{"formula": "alpha-gallium oxide", "sg": "R-3c", "case": "Cr at an interstitial site", "xc": "r2SCAN meta-GGA", "distance from the Cr atom to its nearest neighbour, O (charge +6) [Å]": 1.66, "distance from the Cr atom to its nearest neighbour, O (charge +5) [Å]": 1.70, "distance from the Cr atom to its nearest neighbour, O (charge +4) [Å]": 1.79, "distance from the Cr atom to its nearest neighbour, O (charge +3) [Å]": 1.96, "distance from the Cr atom to its nearest neighbour, O (charge +2) [Å]": 2.02}
{"formula": "ordered Hf0.5Zr0.5O2", "sg": "Cmmm", "case": "Cr at an interstitial site", "xc": "DD-RSH-CAM", "distance from the Cr atom to its nearest neighbour, O (charge +4) [Å]": 1.80, "distance from the Cr atom to its nearest neighbour, O (charge +3) [Å]": 1.89, "distance from the Cr atom to its nearest neighbour, O (charge +2) [Å]": 1.92, "distance from the Cr atom to its nearest neighbour, O (charge +1) [Å]": 1.95, "distance from the Cr atom to its nearest neighbour, O (charge 0) [Å]": 1.97}
{"formula": "cubic strontium titanate", "case": "Cr dopant on a Ti site", "xc": "HSE06 hybrid DFT", "distance from the Cr atom to its nearest neighbour, O (charge +2) [Å]": 1.66, "displacement of the Cr atom from the lattice site (charge +2) [Å]": 0.20, "distance from the Cr atom to its nearest neighbour, O (charge +1) [Å]": 1.74, "displacement of the Cr atom from the lattice site (charge +1) [Å]": 0.12, "distance from the Cr atom to its nearest neighbour, O (charge 0) [Å]": 1.89, "displacement of the Cr atom from the lattice site (charge 0) [Å]": 0.00}
{"formula": "m-hafnium oxide", "case": "Cr dopant on a Hf site", "xc": "r2SCAN meta-GGA", "distance from the Cr atom to its nearest neighbour, O (charge +2) [Å]": 1.68, "displacement of the Cr atom from the lattice site (charge +2) [Å]": 0.24}
{"formula": "tetragonal BaTiO3", "sg": "P4mm", "case": "Cr on Ba's site", "xc": "r2SCAN meta-GGA", "remark": "the perfect host is probably unstable at 0 K", "distance from the Cr atom to its nearest neighbour, O (charge +4) [Å]": 1.56, "displacement of the Cr atom from the lattice site (charge +4) [Å]": 1.26, "distance from the Cr atom to its nearest neighbour, O (charge +3) [Å]": 1.53, "displacement of the Cr atom from the lattice site (charge +3) [Å]": 1.22, "distance from the Cr atom to its nearest neighbour, O (charge +1) [Å]": 1.87, "displacement of the Cr atom from the lattice site (charge +1) [Å]": 1.18}
{"formula": "rutile SnO2", "sg": "P42/mnm", "case": "interstitial Cr", "xc": "DD-RSH-CAM", "remark": "this charge state isn't settled", "distance from the Cr atom to its nearest neighbour, O (charge +6) [Å]": 1.78, "distance from the Cr atom to its nearest neighbour, O (charge +3) [Å]": 1.88}
{"formula": "ferroelectric lithium niobate", "case": "Cr dopant on a Nb site", "xc": "DD-RSH-CAM", "distance from the Cr atom to its nearest neighbour, O (charge +1) [Å]": 1.59, "displacement of the Cr atom from the lattice site (charge +1) [Å]": 0.04, "distance from the Cr atom to its nearest neighbour, O (charge 0) [Å]": 1.59, "displacement of the Cr atom from the lattice site (charge 0) [Å]": 0.05, "distance from the Cr atom to its nearest neighbour, O (charge -1) [Å]": 1.77, "displacement of the Cr atom from the lattice site (charge -1) [Å]": 0.05}
{"formula": "normal spinel magnesium aluminate", "case": "Cr at an interstitial site", "xc": "r2SCAN meta-GGA", "distance from the Cr atom to its nearest neighbour, O (charge +4) [Å]": 1.82, "distance from the Cr atom to its nearest neighbour, O (charge +3) [Å]": 1.94, "distance from the Cr atom to its nearest neighbour, O (charge +2) [Å]": 1.93, "distance from the Cr atom to its nearest neighbour, O (charge +1) [Å]": 1.90, "distance from the Cr atom to its nearest neighbour, O (charge 0) [Å]": 1.94, "distance from the Cr atom to its nearest neighbour, O (charge -1) [Å]": 1.93}